Calculated properties

[HSE06@PBE] ordered SnS0.5Te0.5, sheet, +2% biaxial strain in its plane: calculated bandgap energy = 0.96 eV
[DFT (LDA)] 2H-AgInO2, -2% biaxial strain in the (0001) plane (remark: doubtful: the differences between the cells may be largely numerical noise or rounding): average electron effective mass = 0.29 m_0